{"formula": "Sn diffusion along the coincidence interface of Cu(111) with C-terminated 3C-SiC(-1-1-1)", "case": "13:9 lattice match, 13.9° rotation, strains of -1.4% and -1.4% in SiC", "xc": "RPBE", "remark": "the same calculation in r2SCAN missed its lab check; an idealized interface", "energy of the substitutional Sn above the most stable state of Sn there [eV]": 0.00, "energy of the pair of substitutional Sn and a vacancy on Cu sites above the most stable state of Sn there [eV]": 0.24}